First-principles data

| Crystal | Symmetry | Case | measured | Functional | Remark | Largest single-site spin moment (m_max) [μ_B] |
|---|---|---|---|---|---|---|
| CsCrP2S7 | C2 | point defect As_S (site 1 of 4), site fraction 1/28 | - | PBEsol+U | - | 3.152 |
| Np2O2IBr | Imma | - | - | rev-vdW-DF2 | - | 3.896 |
| CsRbHgTe | F-43m | As substituting for Te, 1 in 8 | - | GGA-PBEsol | doubtful: differences from other cells or methods may come from unequal k-meshes, smearings or other settings | 0.732 |
| Eu2H3Br (11-20) surface | P-3m1 | thickness t = 4.0 Å | - | GGA-PBEsol | - | 6.646 |
| BiNiF6 | R-3 | point defect Mn_Ni, site fraction 1/4 | - | HSEsol | - | 2.672 |
| Rb2MnBr4 | I4/mmm | - | - | r2SCAN meta-GGA | - | 4.550 |
| ordered Ba0.25Sr0.75O | Pm-3m | point defect P_O (next to 6 Sr), site fraction 1/16 | - | BEEF-vdW | doubtful: differences from other cells or methods may come from unequal k-meshes, smearings or other settings | 0.287 |
| NaCoF3 (110) surface | Cmcm | thickness t = 8.5 Å | - | GGA-PBEsol | doubtful: the cell isn't fully relaxed | 2.618 |
| V3CoGaSe8 | R3m | - | - | DFT-LDA | - | 0.584 |
| UOS | P4/nmm | - | ordered moment 2 μB (PbFCl type, for U) | GGA-PBEsol | - | 1.554 |
| Na6Ag6Mn6Te11S | P31m | - | - | HLE17 | not the ground state | 4.501 |
| MnGa2O4 (110) surface | C2/m | thickness t = 5.7 Å | - | r2SCAN+rVV10 | not the ground state | 4.210 |
| NiF4 | P-1 | - | - | rVV10 | doubtful: it relaxed to a cell whose proportions differ from the given one's by over 8% | 1.687 |
| HgTe | P3221 | Mo substituting for Hg, 1 in 12 | - | SOGGA | - | 1.486 |
| stannite Cu2CdSiTe4 | I-42m | point defect Mo_Cu, site fraction 1/8 | - | EV93 | - | 0.482 |
| Cu2MnSiS4 | I-42m | (100) surface, 5.3 Å film | - | HSE06 hybrid DFT | - | 4.207 |